First-principles data

[DFT-PBEsol] CoNiSi2 [P4mm], on the lattice of PtNiSi2: Drude plasma frequency for light polarized along c = 4.102 eV, (ρλ)_avg over directions = 13.83 10⁻¹⁶ Ω m², bulk resistivity × MFP, basal plane = 14.15 10⁻¹⁶ Ω m², ρλ along the c-axis = 13.23 10⁻¹⁶ Ω m²
[DFT-PBEsol] D022 MoNi3 (remark: doubtful): Drude plasma frequency for light polarized along c = 2.498 eV
[DFT-r2SCAN] WAg2Cu [P4/mmm]: Drude plasma frequency for light polarized along c = 4.355 eV, (ρλ)_avg over directions = 9.696 10⁻¹⁶ Ω m², bulk resistivity × MFP, basal plane = 8.310 10⁻¹⁶ Ω m², ρλ along the c-axis = 14.55 10⁻¹⁶ Ω m²
[DFT-r2SCAN] MoPtNi2 [I4/mmm] (remark: doubtful): Drude plasma frequency for light polarized along c = 2.798 eV
[DFT-PBEsol] Ag2CuSn [Imm2]: Drude plasma frequency for light polarized along c = 5.582 eV, (ρλ)_avg over directions = 12.38 10⁻¹⁶ Ω m², bulk resistivity × MFP, basal plane = 11.02 10⁻¹⁶ Ω m², ρλ along the c-axis = 16.40 10⁻¹⁶ Ω m², ν_VRH = 0.392, isotropic aggregate V_P = 3.776 km/s
[DFT-PBEsol] Hf2Si [P63/mmc] (remark: doubtful): Drude plasma frequency for light polarized along c = 3.359 eV
[DFT-PBEsol] NbPdS2 [R-3m] (remark: doubtful): Drude plasma frequency for light polarized along c = 2.113 eV, ρλ along the c-axis = 58.41 10⁻¹⁶ Ω m²
[DFT-PBEsol] HfTaCu [P4/nmm] (remark: doubtful): Drude plasma frequency for light polarized along c = 2.982 eV
[DFT-PBEsol] Ti4Pt [R-3m] (remark: doubtful): Drude plasma frequency for light polarized along c = 3.574 eV
[DFT-r2SCAN] Ti3Sn [I4/mmm] (remark: doubtful): Drude plasma frequency for light polarized along c = 2.930 eV, ρλ along the c-axis = 13.47 10⁻¹⁶ Ω m²
[DFT-PBEsol] YTi2Ge2 [I4/mmm] (remark: doubtful): Drude plasma frequency for light polarized along c = 4.415 eV
[DFT-r2SCAN] Sc2TeS [R-3m] (remark: doubtful): Drude plasma frequency for light polarized along c = 1.097 eV, ρλ along the c-axis = 109.8 10⁻¹⁶ Ω m²
[DFT-r2SCAN] Hf2VRu [P4/mmm] (remark: not the ground state): Drude plasma frequency for light polarized along c = 3.276 eV, (ρλ)_avg over directions = 17.08 10⁻¹⁶ Ω m², bulk resistivity × MFP, basal plane = 15.85 10⁻¹⁶ Ω m², ρλ along the c-axis = 20.21 10⁻¹⁶ Ω m²
[DFT-r2SCAN] BaLaAg2Sb2 [P-3m1], keeping the BaLaPd2Sb2 lattice (remark: doubtful: two programs disagree under PBEsol): Drude plasma frequency for light polarized along c = 0.483 eV, ρλ along the c-axis = 553.9 10⁻¹⁶ Ω m²
[DFT-r2SCAN] LaTiCu2Ga [I-4m2] (remark: doubtful: two programs disagree under PBEsol): Drude plasma frequency for light polarized along c = 2.278 eV, ρλ along the c-axis = 23.61 10⁻¹⁶ Ω m²
[DFT-PBEsol] RuPtAl2 [P4/mmm]: Drude plasma frequency for light polarized along c = 5.056 eV, (ρλ)_avg over directions = 19.86 10⁻¹⁶ Ω m², bulk resistivity × MFP, basal plane = 21.00 10⁻¹⁶ Ω m², ρλ along the c-axis = 17.91 10⁻¹⁶ Ω m², ν_VRH = 0.279, isotropic aggregate V_P = 5.854 km/s
[DFT-r2SCAN] MgLaCd2 [R-3m], keeping the MgLaAg2 lattice (remark: doubtful): Drude plasma frequency for light polarized along c = 4.652 eV
[DFT-r2SCAN] AgCuZn2 [I-4m2] (remark: doubtful): Drude plasma frequency for light polarized along c = 6.997 eV
[DFT-PBEsol] WNi3 [I4/mmm] (remark: doubtful): Drude plasma frequency for light polarized along c = 2.610 eV
[r2SCAN+rVV10] WPtRh [I4mm] (remark: doubtful): Drude plasma frequency for light polarized along c = 3.623 eV
[DFT-PBEsol] In2GaTe3 [P-3m1], -1% biaxial strain parallel to (0001) (remark: doubtful): Drude plasma frequency for light polarized along c = 6.133 eV, ΔE vs. the undeformed cell = 1.035 meV/atom
[DFT-PBEsol] TaV5 [P-3m1] (remark: doubtful): Drude plasma frequency for light polarized along c = 6.676 eV
[r2SCAN+SOC] TaZn [P4/mmm] (remark: doubtful): Drude plasma frequency for light polarized along c = 3.684 eV
[DFT-PBEsol] TaPd2Ga [P4/mmm] (remark: doubtful): Drude plasma frequency for light polarized along c = 5.477 eV, ρλ along the c-axis = 11.56 10⁻¹⁶ Ω m²
[DFT-PBEsol] delafossite PtCoO2 (remark: doubtful: two programs disagree under PBEsol): Drude plasma frequency for light polarized along c = 0.134 eV, ρλ along the c-axis = 20720 10⁻¹⁶ Ω m²
[DFT-r2SCAN] TiIrCo2 [P4/mmm], keeping the TiIrPt2 lattice (remark: doubtful): Drude plasma frequency for light polarized along c = 4.434 eV, (ρλ)_avg over directions = 13.00 10⁻¹⁶ Ω m², bulk resistivity × MFP, basal plane = 15.76 10⁻¹⁶ Ω m², ρλ along the c-axis = 9.620 10⁻¹⁶ Ω m²
[DFT-PBEsol] La2AgCuSi2 [P-6m2] (remark: doubtful: two programs disagree under PBEsol): Drude plasma frequency for light polarized along c = 0.883 eV, ρλ along the c-axis = 158.3 10⁻¹⁶ Ω m²
[DFT-r2SCAN] WSn2 [I4/mcm] (remark: doubtful): Drude plasma frequency for light polarized along c = 2.972 eV, ρλ along the c-axis = 26.30 10⁻¹⁶ Ω m²
[DFT-PBEsol] Zr2InSn [P4/mmm] (remark: doubtful): Drude plasma frequency for light polarized along c = 3.760 eV
[DFT-PBEsol] TaPt [R-3m]: Drude plasma frequency for light polarized along c = 5.158 eV, (ρλ)_avg over directions = 7.503 10⁻¹⁶ Ω m², bulk resistivity × MFP, basal plane = 6.093 10⁻¹⁶ Ω m², ρλ along the c-axis = 13.97 10⁻¹⁶ Ω m², energy difference ΔE with respect to the P4/mmm phase = 305.8 meV/atom, ν_VRH = 0.324
[DFT-PBEsol] HfAu2Zn [P4/mmm] (remark: doubtful): Drude plasma frequency for light polarized along c = 5.382 eV
[DFT-r2SCAN] Sc2ZrGa [P4/mmm] (remark: doubtful): Drude plasma frequency for light polarized along c = 2.672 eV